Task: estimate the hybrid DFT (HSE06) result for substitutional Sn on the As site (Sn_As) (site 1 of 5) in Ga3Al4P2As5 [R3m] (1/15 substitution) (remark: doubtful: it includes the strain energy of another functional's geometry).
Answer: substitutional energy 2.10 eV

Task: estimate the DFT (LDA) result for substitutional Zn on the Ga site (Zn_Ga) in Y2Ir3Ga [R-3m] (1/4 substitution) (remark: doubtful: it includes the strain energy of another functional's geometry).
Answer: substitutional energy 0.64 eV

Task: estimate the PET-MAD-S 1.6 (machine-learned potential) result for Rb substituting for K (site 2 of 2) in K2LaYO4 [P2/m] (1 in 8).
Answer: substitutional energy 0.28 eV

Task: estimate the DFT (LDA) result for substitutional Sc on the W site (Sc_W) in WMo3Se8 [P-6m2] (1/4 substitution) (remark: doubtful: it includes the strain energy of another functional's geometry).
Answer: substitutional energy -0.63 eV

Task: estimate the hybrid DFT (HSE06) result for substitutional In on the Pd site (In_Pd) in ScZr2PdCu2Al3 [Amm2] (1/4 substitution) (remark: doubtful: it includes the strain energy of another functional's geometry).
Answer: substitutional energy 2.51 eV

Q: What does DFT (r2SCAN) give for substitutional As on the Si site (As_Si) in Hf3Si2 [P4/mbm] (1/12 substitution)?
A: The substitutional energy is -0.40 eV.

Q: What does vdW-DF-cx give for Cd substituting for Al (next to 10 Al and 3 Co) in Co2Al5 [P63/mmc] (1 in 20) (remark: doubtful: it includes the strain energy of another functional's geometry)?
A: The substitutional energy is 1.10 eV.

Task: estimate the MACE-MPA-0 (machine-learned potential) result for N substituting for C (site 2 of 3) in GeSi5C5Sn [P3] (1 in 30).
Answer: substitutional energy -0.73 eV